Formula, Space group, Functional, Remark, Mixing energy relative to HfSnS2Se2 and ZrSnS2Se2 in the P2/m structure [meV atom⁻¹]
Sn2ZrHfS4Se4, "C2/m, No. 12", DFT (PBE), doubtful: it includes the strain energy of another functional's geometry, 0.313